Simulation summary

Mn2YBiO6 (space group R3) by DFT (r2SCAN) (remark: without LO-TO splitting) => highest optical phonon frequency at Γ 534 cm-1
TiMoNi (space group Fmmm) by HSE12+SOC => calculated electronic band gap 0.00 eV
Co2Si (space group P-62m) by DFT (r2SCAN) => net magnetization 0.68 μB per atom
AuLiMoO4 (space group #82) by SevenNet-0 (machine-learned potential) => lowest zone-centre optic mode frequency (negative when imaginary) -79.99 cm-1
Co3Ni2Pd (space group #187) by optB88-vdW => net magnetization 1.12 μB per atom
BrF2K3 (space group #71), [100] axis strained uniaxially by +1.5% by hybrid DFT (HSE06) (remark: without LO-TO splitting) => highest optical phonon frequency at Γ 218 cm-1
Sn2Si2CGe3 (space group Amm2), -3% uniaxial strain along [001] by hybrid DFT (HSE06) => strain energy 6.062 meV/atom, uniaxial normal stress (compression negative) -2.822 GPa
CSi5 (space group #119), at a pressure of 10 GPa by PET-OMAD-S (machine-learned potential) => cell volume per atom 15.1 Å³/atom
Be2N3SbSi2 (space group #5) by optPBE-vdW => cell volume per atom 14.1 Å³/atom
Ir2ZnZr (space group #139) by N12 => near-Fermi-level density of states (DOS, window half-width ≈ 0.4 eV) 0.237 states/eV per atom
CsKLi2ZrTe4 (space group P2) by DFT-PBEsol => static dielectric constant 11.1
Al3Rh (space group #129) by PBEsol+DMFT => largest lasting magnetic moment of any d shell in the paramagnetic regime 0.055 μB, max. instantaneous d moment 1.093 μB, ratio of the quasiparticle effective mass to the band mass 1.042
HgO6Si2Zn (space group #146) by SevenNet-l3i5+D3(BJ) (machine-learned potential) => bulk modulus K 241 GPa
Hf2NZn (space group #194) by DFT-PBEsol => near-Fermi-level density of states (DOS, window half-width ≈ 0.2 eV) 0.393 states/eV per atom
CrSe4Te2W2 (space group #156), [0001] axis strained uniaxially by -1.2% by r2SCAN+rVV10 (remark: not the ground state; doubtful) => average strain perpendicular to the loading direction 0.054 %
ZrNbAl3Ga (space group R3m) by hybrid DFT (HSE06) => bulk modulus K 136 GPa
Ag2CsRb3Te4Tl2 (space group #6) by PET-OMat-S (machine-learned potential) => modulus of rigidity (Hill average) 5.98 GPa, Hill-averaged Young's modulus 15.87 GPa, Poisson's ratio from the Hill-averaged bulk and shear moduli 0.326, polycrystalline longitudinal elastic wave velocity v_l 2.116 km s⁻¹, shear sound speed (polycrystalline) 1.075 km s⁻¹, Debye temperature from elastic constants 104.3 K
Mg3Ir2RhIn3 (space group P-62m) by SevenNet-l3i5 (machine-learned potential) => stiffness matrix element C44 28.55 GPa, Poisson's ratio from the Hill-averaged bulk and shear moduli 0.370, polycrystalline longitudinal elastic wave velocity v_l 4.019 km s⁻¹, shear sound speed (polycrystalline) 1.824 km s⁻¹, Debye temperature from elastic constants 234.2 K
AlCuMg (space group #189) by DFT-PBEsol => cell volume per atom 16.1 Å³/atom
CsAuO2 (space group C2/m) by DFT-PBEsol (remark: doubtful) => static dielectric constant 8.6
Ba2Mg2As2O (space group I4/mmm) by DFT (r2SCAN) (remark: without LO-TO splitting) => highest optical phonon frequency at Γ 398 cm-1
Al6As5P (space group #156) by DFT-PBEsol => bulk modulus K 74 GPa
BiRh4Sb3Zr4 (space group #215) by optB88-vdW => electron effective mass m* 1.70 m_e
gallium(III) telluride (space group #44) by DFT (r2SCAN) => cell volume per atom 32.2 Å³/atom